Simulation summary

At the SevenNet-0 (machine-learned potential) level, Mn2AuZn [P4/mmm] (+1.5% uniaxial strain along [110]) (remark: not the ground state) shows an energy relative to the unstrained cell of 0.901 meV/atom and a uniaxial stress, positive in tension of 1.235 GPa.